When alpha-copper(II) orthovanadate (P-1) is calculated with r²SCAN, the principal component of the electric field gradient at the vanadium site is -2.02 ×10²¹ V/m², the V quadrupolar asymmetry parameter ηQ is 0.31, the absolute value of eQV_zz/h at the vanadium nucleus is 2.54 MHz and the highest NQR transition frequency for V is 0.538 MHz.